crystal & case & method & remark & result \\
\hline
sphalerite-type Al$_{0.75}$Sc$_{0.25}$N with 4.17% Si occupancy of the cation sites and 4.17% C occupancy of the anion sites & σ = 0, single SQS configuration, Al$_{34}$Sc$_{12}$Si$_{2}$C$_{2}$N$_{46}$ & LDA & not checked against measurements & lattice constant a 4.457 Å \\
Cr-doped zinc-blende GaN (16.7% of cations replaced) & σ = 0, single SQS configuration, Ga$_{40}$Cr$_{8}$N$_{48}$ & PBEsol & not checked against measurements & lattice constant a 4.495 Å \\
AlN with dual cation substitution by Zn (8.33%) and Zr (8.33%) in the layered-hexagonal (h-BN-type) phase, layers held planar & film constrained in plane to the (0001) net of the wurtzite phase, equibiaxial strain +3%, alloy modeled by one Al$_{40}$Zn$_{4}$Zr$_{4}$N$_{48}$ SQS & LDA & not checked against measurements & lattice constant a 3.241 Å; lattice constant c 4.335 Å \\
Mg-doped zinc-blende ZnS (16.7% of cations replaced) & σ = 0, single SQS configuration, Zn$_{40}$Mg$_{8}$S$_{48}$ & PBEsol & not checked against measurements & lattice constant a 5.405 Å \\
GaN with dual cation substitution by Zn (8.33%) and Ge (8.33%) in the layered-hexagonal (h-BN-type) phase, layers held planar & σ = 0, single SQS configuration, Ga$_{40}$Zn$_{4}$Ge$_{4}$N$_{48}$ & LDA & not checked against measurements & lattice constant a 3.279 Å; lattice constant c 4.668 Å \\
AlN with dual cation substitution by Zn (8.33%) and Hf (8.33%) in the layered-hexagonal (h-BN-type) phase, layers held planar & film constrained in plane to the (0001) net of the wurtzite phase, equibiaxial strain -2%, alloy modeled by one Al$_{40}$Zn$_{4}$Hf$_{4}$N$_{48}$ SQS & r2SCAN & not checked against measurements & lattice constant a 3.102 Å; lattice constant c 4.691 Å \\
rock salt GaN with Mg on 12.5% of the cation sites and Ge on 12.5% of the cation sites & stress-free, one quasi-random Ga36Mg6Ge6N48 cell & PBEsol & not checked against measurements & lattice constant a 4.229 Å \\
Ruddlesden-Popper Ba4Ti3O10 & (001) film at +2% biaxial strain, space group Fmm2, the ideal Ruddlesden-Popper cell's axes a ≤ b & LDA & not checked against measurements & lattice constant a 4.029 Å; lattice constant b 4.029 Å; lattice constant c 28.401 Å; volume per formula unit 230.55 Å³; mean bond angle at the anions that join octahedra 173.2 degrees \\
Ruddlesden-Popper Ba3Hf2O7 & (001) film at -2% biaxial strain, space group Ccce, the ideal Ruddlesden-Popper cell's axes a ≤ b & LDA & not checked against measurements & lattice constant a 4.041 Å; lattice constant b 4.041 Å; lattice constant c 21.817 Å; volume per formula unit 178.14 Å³; mean bond angle at the anions that join octahedra 170.3 degrees \\
GaN, layered hexagonal, buckling suppressed by constraint, Cr dopant on 4.17% of cation sites & σ = 0, single SQS configuration, Ga$_{46}$Cr$_{2}$N$_{48}$ & r2SCAN+rVV10 & not checked against measurements & lattice constant a 3.312 Å; lattice constant c 4.667 Å \\
ZnO, layered hexagonal, buckling suppressed by constraint, Cd dopant on 25% of cation sites & film constrained in plane to the (0001) net of the wurtzite phase, equibiaxial strain +2%, alloy modeled by one Zn$_{36}$Cd$_{12}$O$_{48}$ SQS & r2SCAN+rVV10 & not checked against measurements & lattice constant a 3.386 Å; lattice constant c 4.785 Å \\
8-formula-unit perovskite BaZrO$_{3}$ cell containing 1 W in place of Zr and 1 vacant Ba site & minimum-energy configuration among those sampled, fully optimized, R3m symmetry, a ≤ b ≤ c in pseudocubic notation & LDA & not checked against measurements & lattice constant a 4.118 Å; lattice constant b 4.118 Å; lattice constant c 4.118 Å; volume per formula unit 69.81 Å³; mean bond angle at the anions that join octahedra 173.3 degrees; largest deviation of a cell angle from 90° 0.1 degrees \\
layered hexagonal (held flat) ZnO with La on 4.17% of the cation sites and compensating vacancies on 2.08% of the cation sites & stress-free, one quasi-random Zn45La2O48 cell & PBEsol & not checked against measurements & lattice constant a 3.433 Å; lattice constant c 4.510 Å \\
Al$_{0.67}$Sc$_{0.33}$N with dual cation substitution by Mg (4.17%) and Ti (4.17%) in the layered-hexagonal (h-BN-type) phase, layers held planar & σ = 0, single SQS configuration, Al$_{28}$Sc$_{16}$Ti$_{2}$Mg$_{2}$N$_{48}$ & r2SCAN & not checked against measurements & lattice constant a 3.454 Å; lattice constant c 4.294 Å \\
GaN with dual cation substitution by Mg (12.5%) and Sn (12.5%) in the layered-hexagonal (h-BN-type) phase, layers held planar & σ = 0, single SQS configuration, Ga$_{36}$Mg$_{6}$Sn$_{6}$N$_{48}$ & LDA & not checked against measurements & lattice constant a 3.358 Å; lattice constant c 4.639 Å \\
rock-salt MgO supercell with 4 of its 16 Mg atoms replaced by Be & one quasi-random cell, (001) film clamped to the lattice of VN, space group P1, pseudocubic axes a ≤ b & PBEsol & not checked against measurements; the film keeps a shear from its dopants' order & lattice constant a 4.062 Å; lattice constant b 4.068 Å; lattice constant c 4.273 Å \\